At the r2SCAN+rVV10 shifted to the HSE06 gap level, Fr2Se2 (Immm) shows a long-wavelength index of refraction of 1.88, an optical permittivity ε_opt of 3.53, a 589 nm refractive index of 1.97, an optical anisotropy Δn in the long-wavelength limit of 0.205, a birefringence at 589 nm of 0.227 and a direct absorption edge (α = 1 μm⁻¹) of 2.47 eV.
According to r2SCAN meta-GGA, MgPt7In2P2 (I4/mmm) has a number of electrons in occupied 5d states per Pt atom of 8.9, an occupied Pt 5d band centre relative to E_F of -3.44 eV, a number of electrons in occupied 5s states per In atom of 1.3, an occupied In 5s band centre relative to E_F of -5.33 eV, a number of electrons in occupied 5p states per In atom of 1.8 and an occupied In 5p band centre relative to E_F of -3.41 eV.
According to r2SCAN meta-GGA, Sc3MgFe2 (P4/mmm) (remark: metallic, and in good metals electrons carry most of the heat) has a B/G of 1.59, a compressional wave velocity of 5.57 km/s, a shear sound velocity of 3.26 km/s, a mean sound speed of 3.61 km/s, a Θ_D of 401 K and a glass limit of κ_lat of 0.93 W/(m K).
According to r2SCAN meta-GGA, Sr3Cu2Cd2As4 (P-3m1) has an electron band mass of 0.35 m₀.
According to r2SCAN meta-GGA, LaYPt (P4/nmm) has an unscreened intraband plasma energy of 4.17 eV, a minimum unscreened plasma energy over polarizations of 3.61 eV, a lowest plasmon excitation energy of 12.24 eV, a localised surface plasmon Q factor (−ε_1/ε_2) for 633 nm light of 0.20, a solar absorptivity of the opaque material of 45 % and a light transmittance τ_v of a 10 nm layer of 32 %.
At the r2SCAN meta-GGA level, Li2PuF6 (P-31m) shows an enthalpy of formation of -3.58 eV/atom.
According to r2SCAN shifted to the HSE06 gap, YCuS2 (P2/m) has a long-wavelength index of refraction of 2.64, an optical permittivity ε_opt of 6.98, a 589 nm refractive index of 2.91, an optical anisotropy Δn in the long-wavelength limit of 0.090, a birefringence at 589 nm of 0.167 and a direct absorption edge (α = 1 μm⁻¹) of 2.52 eV.
According to r2SCAN meta-GGA, ordered RuGe0.5Si0.5 (P4/mmm) has a plasma frequency ω_p of 5.87 eV, a root-mean-square Fermi velocity of 10.8 ×10⁵ m/s, a product of electrical resistivity ρ and carrier mean free path λ of 16.0 ×10⁻¹⁶ Ω m², a lowest plasma frequency ω_p of 5.26 eV, a maximum Drude plasma frequency of 6.15 eV and a ρ × λ (best axis) of 14.7 ×10⁻¹⁶ Ω m².
According to r2SCAN+rVV10, Rb2NiAs2 (Cmcm) has an energy offset between the first and second valence bands of 0.52 eV.
At the r2SCAN meta-GGA level, Rb2AgCl2F2 (I4/mmm) shows a transport spin polarisation of -100 %.
At the r2SCAN+U level, MnPtCr2O8 (Cmmm) shows a bulk elastic modulus of 242 GPa.
At the r2SCAN meta-GGA level, CsPO2F2 (Pnma) shows an energy above the convex hull of 0.0 meV atom⁻¹, a cohesive energy E_c of 4.63 eV/atom and a ρ_calc of 3.39 g/cm3.
According to r2SCAN+rVV10, CaSn2N2 (R-3m) has an energy offset between the first and second valence bands of 1.04 eV.
According to r2SCAN meta-GGA, Ca2LaSnN (P4/mmm) has a main component V_zz of the EFG tensor at Ca of -7.08 ×10²¹ V/m², an EFG asymmetry (Ca) of 0.01, an absolute value of eQV_zz/h at the calcium nucleus of 6.99 MHz, a max. NQR freq. (Ca) of 1.50 MHz, a main component V_zz of the EFG tensor at La of -27.6 ×10²¹ V/m² and an EFG asymmetry (La) of 0.00.
According to r2SCAN meta-GGA, CaSc2MgAu4 (R-3m) has a worst-axis ρ_0λ of 14.7 ×10⁻¹⁶ Ω m².
At the r2SCAN+rVV10 level, Sr2Pd (C2/m) shows an enthalpy of formation of -0.42 eV/atom.